When Sn_Ga-H complex near the a-HfO$_2$/a-InGa$_3$Zn$_2$O$_8$ interface (within non-crystalline InGa$_3$Zn$_2$O$_8$, 6.3 Å from interface no. 1) is calculated with HSE06 (remark: one site in one model; not checked against measurements), the binding energy (positive if bound) relative to interstitial H 4.9 Å into the amorphous InGa$_3$Zn$_2$O$_8$, Fermi level at the VBM of amorphous InGa$_3$Zn$_2$O$_8$ is -0.31 eV, the H binding energy relative to interstitial H 4.9 Å into a-InGa$_3$Zn$_2$O$_8$, positive if bound, E$_F$ at midgap of a-InGa$_3$Zn$_2$O$_8$ is -0.31 eV and the H dissociation energy to interstitial H 4.9 Å into a-InGa$_3$Zn$_2$O$_8$, E$_F$ at the CBM of a-InGa$_3$Zn$_2$O$_8$ is -0.31 eV.